m-hafnium oxide, Hg replacing Hf, charge -1, spin 1/2, about C1 symmetry, nucleus: O with 3 Hf at 2.14 to 2.21 Å and 1 Hg at 2.21 Å, 4.36 Å from the atom with the most spin; r2SCAN on HSE06 geometries; ¹⁷O quadrupole coupling constant: -3.36 MHz; N↑ − N↓ in the atom's Voronoi cell: 0.106 electrons
alpha-Al2O3 (R-3c), interstitial Ag, charge +2, spin 1/2, about Ci symmetry, nucleus: O with 4 Al at 1.89 to 2.13 Å and 1 Ag at 2.18 Å, 2.18 Å from the atom with the most spin, mean of 2 alike; r2SCAN on HSE06 geometries; ¹⁷O quadrupole coupling constant: 1.98 MHz; N↑ − N↓ in the atom's Voronoi cell: -0.008 electrons
monoclinic zirconia, Mg replacing Zr complexed with Ta replacing Zr, charge -2, spin 1/2, about C1 symmetry, nucleus: O with 1 Ta at 2.02 Å and 2 Zr at 2.09 to 2.14 Å, 2.02 Å from the atom with the most spin; r2SCAN on HSE06 geometries; ¹⁷O quadrupole coupling constant: -1.43 MHz; N↑ − N↓ in the atom's Voronoi cell: 0.029 electrons